Simulation summary

HSE06 hybrid DFT predicts that LiAlZrO4 (Imma, orthorhombic) has a calculated direct band gap of 5.48 eV.